Simulation summary

rhombohedral YAlCO in R3̄m by SCAN+rVV10 -> calculated E_g 0.78 eV